Simulation summary

## non-crystalline InGaZnO4, In atom (with a share of the trapped electrons; neighbours O at 2.15, 2.23, 2.31, 2.31 and 2.34 Å; nearest metal In at 2.81 Å; 2.98 Å from the defect) at interstitial H (charge -1; as a hydroxyl; nearest metals Zn at 2.2 Å, Zn at 2.3 Å, Ga at 2.4 Å, In at 2.7 Å and In at 3.0 Å)
r2SCAN ΔSCF results
remark: not checked against measurements; a learned potential made the glass; it may ionize in a larger cell; metals trap two of the electrons, and in HSE06 such forms are almost never as stable as charge +1; includes a lasting rearrangement of the glass; without the cell's charged background, about 0.2 eV higher per unit of positive charge
core-level In 3d binding-energy shift (relative to its element's mean in the defect-free film): -0.64 eV

## amorphous In-Ga-Zn-O (In:Ga:Zn = 5:1:3), In atom (with a share of the trapped electrons; neighbours O at 2.10, 2.11, 2.28 and 2.30 Å; nearest metal In at 2.80 Å; 2.7 Å from the defect) at interstitial H (charge -1; as a hydroxyl; nearest metals Ga at 2.4 Å, Ga at 2.6 Å, Zn at 2.6 Å, In at 2.7 Å and In at 2.8 Å)
HSE06 ΔSCF on r2SCAN geometries results
remark: not checked against measurements; a learned potential made the glass; it may ionize in a larger cell; metals trap two of the electrons, and in HSE06 such forms are almost never as stable as charge +1; includes a lasting rearrangement of the glass; without the cell's charged background, about 0.2 eV higher per unit of positive charge
core-level In 3d binding-energy shift (relative to its element's mean in the defect-free film): -0.55 eV

## amorphous In-Ga-Zn-O (In:Ga:Zn = 2:1:1), In atom (neighbours O at 2.03, 2.06, 2.23, 2.29, 2.31 and 2.35 Å; nearest metal Zn at 2.99 Å; 2.68 Å from the defect) at interstitial H (charge +1; as a hydroxyl; nearest metals In at 2.7 Å, In at 2.7 Å, In at 2.8 Å, In at 3.2 Å and Ga at 3.4 Å)
HSE06 ΔSCF on r2SCAN geometries results
remark: not checked against measurements; a learned potential made the glass; without the cell's charged background, about 0.2 eV higher per unit of positive charge
core-level In 3d binding-energy shift (relative to its element's mean in the defect-free film): 0.25 eV

## amorphous In-Ga-Zn-O (In:Ga:Zn = 3:1:1), In atom (with a share of the trapped electrons; neighbours O at 2.12, 2.12, 2.32 and 2.50 Å; nearest metal Ga at 2.71 Å; 1.69 Å from the defect) at an O vacancy (charge 0; the missing O was bonded to 3 In and 1 Ga; nearest metals In at 1.7 Å, Ga at 1.7 Å, In at 2.6 Å, In at 2.8 Å and In at 3.5 Å)
r2SCAN ΔSCF results
remark: not checked against measurements; a learned potential made the glass
core-level In 3d binding-energy shift (relative to its element's mean in the defect-free film): -0.25 eV